Compound & Space group & System & Method & Remark & Formation energy [eV/atom] \\
\hline
BiAlO3 & R3m, rhombohedral & - & r²SCAN & doubtful: it includes the strain energy of another functional's geometry & -2.3 \\
Ru2RhNiAl4 & Pmm2, orthorhombic & - & SCAN & doubtful: it includes the strain energy of another functional's geometry & -1.0 \\
TiPtSi2 & Pmn21 & - & WC & doubtful: it includes the strain energy of another functional's geometry & -0.6 \\
ordered IrNiGe0.5Si1.5 & Pm, monoclinic & - & PET-OMat-S (machine-learned potential) & - & -0.5 \\
Sr2HfTaO6 & P4/mmm & 1 + 1 superlattice & GGA-PBEsol & - & -3.2 \\
NbW2 & Fmmm, orthorhombic & - & MACE-MPA-0 (machine-learned potential) & - & -0.1 \\
ordered In0.5Ga0.25Al0.25Sb0.5As0.5 & Pm, monoclinic & 1 + 1 superlattice & GGA-PBE & - & -0.2 \\
CrMoN2 & P-3m1, trigonal & - & MACE-MPA-0 (machine-learned potential) & - & -0.4 \\